Simulation summary

crystal; case; theory; remark; ⁶⁷Zn quadrupolar coupling constant C_Q [MHz]; EFG tensor asymmetry
InGaZnO4 in a low-density amorphous state at 4.75 g/cm³; Zn atom (bonded to 4 O at 1.90 to 2.10 Å), defect-free, quenched sample 1; DFT-r2SCAN; "such values missed their lab check; a learned potential made the glass"; 26.8; 0.65